Calculated properties

Calculations on a (001) film of PdNb8 (approx. thickness: 14 Å, orientation: {110} (parent cubic basis)) with r²SCAN yield a work function of 4.62 eV. With HSEsol, we obtain for TaY4N5(110) surface (I4, no. 79) (film thickness 15.8 Å) a work function of 2.61 eV. With r²SCAN, we obtain for NiTi2As(010) surface (P2_1/m, no. 11) (film thickness 5.4 Å) a work function of 3.77 eV. Calculations on a (10-10) film of Zr8NO2 (film thickness ~12 Å, plane indexed on the ordered lattice, C replacing the outermost O atoms) with HSEsol yield a work function of 3.58 eV. Calculations on RhLaMgGe2(100) surface (I-4m2, no. 119) (film thickness 8.3 Å) with HSEsol yield a work function of 3.34 eV. Calculations on Cd2Cu9Ca(100) surface (P4/mbm, no. 127) (film thickness 12.4 Å) with HISS yield a work function of 4.29 eV. With r²SCAN, we obtain for NiGe2(311) surface (Fm-3m, no. 225) (film thickness 8.5 Å) a work function of 4.82 eV. Calculations on Pt2LaMg2(100) surface (I4/mmm, no. 139) (film thickness 6.1 Å) with PBEsol yield a work function of 3.60 eV.